## 4H-SiC (P63mc), vanadium (V, which isn't a vacancy) on Si's site next to interstitial H, 4H polytype, charge 0, spin 1, on the quasi-cubic site of Si, about Cs symmetry, nucleus: Si with 4 C at 1.84 to 1.93 Å, 2.73 Å from the atom with the most spin, mean of 2 alike
DD-PBE0 on HSE06 geometries results
integrated spin magnetization in the atom's Voronoi volume: 0.018 electrons

## inward diffusion of S at the N-terminated ε-TaN(10-11) surface, 1.2 S atoms/nm², from its most stable site on the surface to that 2.15 to 4.3 Å deep
rev-vdW-DF2 results
remark: not checked against measurements; rough, as the saddle is mainly a motion of other atoms; the saddle leads to a state with a displaced host atom
change in the energy barrier on including zero-point energy: 0.02 eV
rate prefactor ν at 300 °C: 1.5e+12 s⁻¹

## the aqueous cleavage of the B-O bond of B(OH)2-OSi(OH)3 (a cluster model of borosilicate glass) by H3PO4, 4 further explicit waters, etchant at 1 mol/L, associative path
LC-ωPBE-D3(BJ)/SMD//B3LYP-D4 results
remark: this method missed its lab check; the change with temperature is unreliable
log₁₀(k_TST/s⁻¹) per bond (80 °C, [etchant] = 1 M): 3.2
log₁₀(k_TST/s⁻¹) per bond (160 °C, [etchant] = 1 M): 3.0

## cubic S3SeZn4 (P-43m), lanthanum incorporated on the zinc sublattice (LaZn), chemically ordered alloy
r2SCAN results
Q_Bader(La), q = +1: 1.89 e

## monoclinic hafnium(IV) oxide (P2_1/c), pair made of tungsten incorporated on the hafnium sublattice and an oxygen vacancy (WHf–VO), oxygen site having 3 hafnium neighbours, mean distance 2.08 Å, excess of spin-up over spin-down worth 1 μB at charge +3 and 2 μB at charge +2
HISS results
remark: the spin is unsure; the pair isn't bound at some charges; such values missed their lab check
photoluminescence linewidth at 0 K for recombination of a conduction-band electron with the defect in charge state +3: 0.56 eV

## hexagonal titanium diboride (TiB2) (P6/mmm), Cl at a vacancy trap on the B sublattice, Cl coordinated by 3 B and 6 Ti
r2SCAN results
q_Bader(Cl): -1.23 e
QTAIM atomic basin volume of Cl: 13.7 Å³

## gas-phase dissociative electron attachment e⁻ + Ru(acac)2(cod) → Ru(acac)(cod) + acac⁻, acac: acetylacetonato, cod: 1,5-cyclooctadiene
PBE0-D3(BJ)//ωB97X-D3(BJ) results
remark: not checked against measurements
0 K thermochemical limit for the reaction: 0.06 eV

## the gas-phase ion-pair formation e⁻ + Ir(iPr-amd)(C2H4) → Ir(iPr-amd)⁻ (rearranged) + C2H4⁺ + e⁻, iPr-amd: N,N'-diisopropylacetamidinato
B2GP-PLYP-D3(BJ)//ωB97X-D3(BJ) results
remark: not checked against measurements; includes a large, rough spin-orbit shift; a ground state's spin is unsure; spin-contaminated
0 K thermochemical limit for the reaction: 12.37 eV

## (2×2)-O/Ru(0001) (0.25 ML, hcp hollow), Hf atom (bonded to 4 N, and to O of the surface) of intact adsorbed Hf(NEtMe)4, surface coverage 0.57 nm⁻²
PBEsol ΔSCF on r2SCAN+rVV10 geometries results
remark: its lab check passed, but had no case like this; its calibration, in a metal, may not carry over; less sure for a transition metal in a compound
binding energy of the Hf 4f7/2 photoemission line (zero at the Fermi level, calibrated using one measured line): 15.35 eV

## amorphous In-Ga-O with In:Ga = 1:5, Ga atom (bonded to 4 O; 3.97 Å from the defect) at an O vacancy holding one H (charge -1; as H on metal; the missing O was bonded to 3 Ga; nearest metals Ga at 2.0 Å, Ga at 2.2 Å, Ga at 2.2 Å, Ga at 3.4 Å and In at 3.5 Å)
r2SCAN results
remark: not checked against measurements; a learned potential made the glass; it may ionize in a larger cell; metals trap two of the electrons, and in HSE06 such forms are almost never as stable as charge +1; without the cell's charged background, about 0.2 eV higher per unit of positive charge; with the core hole its sign may differ
ΔE_B(Ga 1s, initial state) with respect to the pristine-film Ga average: -0.25 eV
initial-state ΔBE(Ga 1s) vs. the same atom without the defect: -0.17 eV

## wurtzite GaN (P63mc), Al on Ga's site next to Ca on Ga's site, charge 0, spin 1/2, about C1 symmetry, nucleus: Ga with 4 N at 1.92 to 1.98 Å, 1.98 Å from the atom with the most spin
DD-PBE0 on HSE06 geometries results
remark: the isotropic part lacks core polarization
gallium-69 contact hyperfine constant: -81.0 MHz
⁶⁹Ga anisotropic hyperfine parameter b (A∥ = a + 2b): -1.94 MHz

## rearranged form of fluorinated α-Al2O3(1-102), with terminal F and bridging F, after replacing 4.9 O per nm² by 2 F each, reaction O(surface) + 2 HF(g) → 2 F(surface) + H2O(g), simulation cell with a 1.22 nm² cross-section parallel to the surface
RPBE//r2SCAN+rVV10 results
remark: not checked against measurements; a rebuilt layer, which a real surface needn't reach
ΔE_r averaged over coverage from 0 to this value: -1.15 eV
mean reaction energy between 3.3 nm⁻² and this coverage: -0.98 eV

## tetragonal N2TaTi (I4_1/amd), F at a vacancy trap on the Ti sublattice, F next to 6 N, 2 Ta and 1 Ti
r2SCAN results
remark: not checked against measurements; the real crystal is probably full of vacancies, unlike this ideal one
binding energy E_b between the vacancy and the F interstitial (zero-point vibrations omitted, positive if binding is favourable): 1.50 eV
binding energy E_b between the vacancy and the F interstitial (zero-point vibrations included, positive if binding is favourable): 1.50 eV

## amorphous-phase Hf2Si2O5N2, reaction Hf-N + HCl → Hf-Cl + H-N of one molecule with one Hf-N bond, lowest identified by screening such bonds
rev-vdW-DF2 on r2SCAN+rVV10 geometries results
remark: barely checked against measurements; a learned potential made the glass; probably about 0.2 eV too low, to judge by coupled cluster on molecules; the search is unsure in glasses with a metal; the molecule may have easier ways to react; the attacked bond doesn't fully break
ΔE‡ (relative to the separated gas molecule and glass): 0.83 eV

## pristine Si0.5Ge0.5(100) with buckled dimers in a p(2×2) arrangement, Hf atom (bonded to 4 Cl, and to 2 Ge of the surface) of intact adsorbed HfCl4, surface coverage 0.82 nm⁻²
r2SCAN on r2SCAN+rVV10 geometries results
remark: one random arrangement of the alloy; less sure, as electrons probably drifted into a level that the hole pulls down
q_Bader(Hf) with the core hole (hole charge included): 2.02 e
ΔN_Bader of the adsorbate (core-hole state minus ground state, overestimates charge transfer): 0.70

## initially bare Mo(100), then modified (added S: 10.1 per nm²), recoil ejection of S from the surface, kick along the outward normal to the S atom, which has 4 S-Mo bonds to the surface and is outermost, 0.79 nm² cell at 0 K
r2SCAN molecular dynamics results
remark: not checked against measurements
estimated outward kinetic energy E_k retained by the sulfur atom after ejection by a recoil of 5.7 eV: 0.18 eV
estimated outward kinetic energy E_k retained by the sulfur atom after ejection by a recoil of 7.866 eV: 2.38 eV

## gaseous AlH(AsH3), name: (arsine)hydridoaluminium
binary-encounter-Bethe (BEB) theory on Hartree-Fock orbitals with an ωB97M-V threshold results
remark: this method missed its lab check
maximum total ionisation cross section by electron impact: 10.2 Å²

## cubic AlAs4In3 (P-43m), rhenium incorporated on the aluminum sublattice (ReAl), chemically ordered alloy, elemental reservoirs (Δμ_i = 0 for all species)
r2SCAN+rVV10 with HSE06 band edges results
remark: not checked against measurements
ΔH_f (E_F = E_VBM + E_g/2): 3.58 eV
equilibrium charge state for a mid-gap Fermi level: 1 e

## bare InP(110), band of the rock of CH3 bonded to N (the higher in wavenumber of 2 such; one mode per cell) at the reacting site after the step SiMe3(NMe2) → SiMe3* + NMe2*, cell covering 1.5 square nanometres
r2SCAN+rVV10 results
remark: the product may have lower forms
relative weight of the specified vibration in the band: 75 %

## zinc-blende GaP (F-43m), N on P's site next to S on P's site, charge 0, spin 1/2, about Cs symmetry, nucleus: Ga with 1 N at 2.03 Å and 3 P at 2.39 to 2.42 Å, 3.28 Å from the atom with the most spin, mean of 2 alike
HSE06 results
remark: this charge is never the stable one; rough, as it's sensitive to the k-mesh; the isotropic part lacks core polarization
principal value of A(⁶⁹Ga) closest to zero: 104 MHz
intermediate-magnitude principal value of the ⁶⁹Ga hyperfine tensor: 106 MHz
gallium-69 hyperfine parameter along the principal axis of strongest coupling: 118 MHz

## bond scission of adsorbed AlCl3 that gives AlCl2* and Cl* on cobalt (0001)
harmonic transition-state theory on RPBE//rev-vdW-DF2 results
remark: it probably has a faster way to split; an earlier saddle may be higher; a reactant or product has no intact minimum
log10 of the reverse rate coefficient in s⁻¹ per surface site at 300 °C, for unit coverages of the reacting species: 10.4

## pristine Ir(111), ordered monolayer of the amine C8H19N (R-NH2 → RNH2*, R = octyl), 5.24 molecules per square nanometre, with 1 in the computational cell
optB88-vdW on rev-vdW-DF2 geometries results
remark: not checked against measurements; noisy by about 0.05 eV
bare-surface work function Φ_0: 5.77 eV

## the reaction RuF5* + Al* → RuF4* + AlF* on Al-terminated RuAl(100) precovered with 14.9 Al per nm², 1.07 nm² cell
harmonic transition-state theory on rev-vdW-DF2 results
remark: this method missed its lab check on clean surfaces' barriers; the surface itself rearranges; it may split as it lands; the layer is metastable; the barrier may be too low, as DFT didn't follow the whole path; may be too fast, as any rise to the separated fragments isn't counted; further bonds break past the saddle
log10 k_fwd (s⁻¹ per site, unit coverages) at 200 °C: 9.5
log10 k_fwd (s⁻¹ per site, unit coverages) at 300 °C: 10.2
log10 k_fwd (s⁻¹ per site, unit coverages) at 400 °C: 10.7

## second intermediate in the aqueous cleavage of the Si-Si bond of SiH2-SiH2 in the ring SiH2(SiH2)5 (a cluster model of amorphous silicon) by F⁻, 3 further explicit waters, etchant at 1 mol/L, associative path; at this point: with the bond broken and a new group on the center
ωB97M-V/SMD//B3LYP-D4 results
IAO net charge q(Si) of the central atom: 0.90 e
intrinsic atomic orbital (IAO) charge of the departing silicon: -0.34 e
bond order (Wiberg) of the new Si–F linkage: 0.53

## hafnium zirconate (HfZrO4) (Pc), pair made of fluorine incorporated on the oxygen sublattice and silicon incorporated on the hafnium sublattice (FO–SiHf), polar orthorhombic phase, Hf and Zr in alternate (001) planes, charge +1, at a 3-fold site of O, C1 symmetry, local vibrational mode: the 2nd highest of 3, mainly a stretch of O-Si
r2SCAN results
remark: its lab check passed, but had no case like this
harmonic vibrational frequency shift on substituting ³⁰Si for the defect's ²⁸Si: -11.5 cm⁻¹
change in harmonic vibrational frequency on ¹⁸O labelling of one ¹⁶O lying 1.63 Å from the Si of the defect: -21.4 cm⁻¹

## zinc-blende ZnS, phosphorus incorporated on the sulfur sublattice (PS), μ_tot(q = +3) = 0 μB, μ_tot(q = +2) = 1 μB
r2SCAN results
remark: it has rearranged away from the named sites; one charge is never the lowest (negative U); one charge would lose its carrier to a band; this method missed its lab check
E(+3/+2) - E_VBM: -0.53 eV
E_CBM - E(+3/+2): 3.24 eV

## protonolysis reaction MoBr4(g) + HCOOH(g) → Mo(HCOO)Br3(g) + HBr(g)
ωB97X-D3(BJ) results
length of the new molybdenum–oxygen bond in the first reaction product: 1.99 Å
MBO of the newly formed Mo–O bond in product 1: 1.10
q_Hirshfeld(Mo) in product 1: 0.58 e
newly formed H–Br bond distance in product 2: 1.42 Å
Mayer bond order of the second product's new hydrogen–bromine bond: 0.99

## fluorinated bixbyite In2O3(111), with 3.4 bridging F per nm², Cl atom (bonded to In of the surface) of reacted HCl (split into Cl (on In) and H (on O)), coverage 0.56 per nm²
r2SCAN ΔSCF on r2SCAN+rVV10 geometries results
remark: not checked against measurements; other products may be lower
Cl 2p3/2 XPS chemical shift referenced to the Cl atom bonded to H in the free HCl molecule: -3.47 eV
initial-state term of ΔE_B(Cl 2p3/2) relative to Cl attached to H in HCl gas: -0.45 eV
electronic relaxation part of the chlorine 2p3/2 XPS shift, referenced to Cl attached to H in HCl vapour: -3.02 eV

## pristine W(110), Cl atom (bonded to Ta) of intact adsorbed TaCl5, surface coverage 0.88 nm⁻²
RPBE ΔSCF on r2SCAN+rVV10 geometries results
remark: not checked against measurements; partly dissociated, with a bond stretched by over 18%; at best metastable, as a reacted form is lower; a charge-transfer final state, so the main line may lie higher
ΔE_B(Cl 2p3/2) + Φ(adsorbate-free surface), relative to the average over 5 Cl bonded to Ta in gaseous TaCl5: -2.84 eV

## ZrO2 (P42/nmc), interstitial C, in the growth that favours it most, with chemical potentials relative to the elements of 0 eV for C
r2SCAN with HSE06 band edges results
remark: a lower state may be missing; not checked against measurements
formation energy in the +1 charge state with the Fermi level at the valence band maximum: 2.95 eV
formation energy in the -1 charge state with the Fermi level at the valence band maximum: 10.07 eV

## α-cristobalite SiO2(101) with a single-silanol density of 4.9 nm⁻², band of the Mo-O stretch of OH bonded to Mo (mixed with the motion of the slab's own bonds; one mode per cell) at the reacting site after the step O-MoCl3(OH)* + H2O → O-MoCl2(OH)2* + HCl (earlier: MoCl5 binds at O-H and loses Cl as HCl, then H2O replaces the grafted group's Cl with OH, releasing HCl), cell covering 1.6 square nanometres
rev-vdW-DF2 results
remark: not checked against measurements; the product may have lower forms; less sure, as it couples to atoms that were held
absolute IR intensity A per cell (E-field perpendicular to the surface): 4.0 km/mol

## borosilicate glass (Si30B8O72 model, Si:B = 15:4), reaction B-O + HCl → B-Cl + H-O of one molecule with one B-O bond, for one 1.36 Å B–O bond chosen for a low-energy transition state, attacked B bonded to 3 O, leaving O bonded to 1 B and 1 Si with a bond angle of 138°
r2SCAN on r2SCAN+rVV10 geometries results
remark: not checked against measurements; the glass is a bond-switching model
encounter complex energy relative to the infinitely separated molecule and glass: -0.20 eV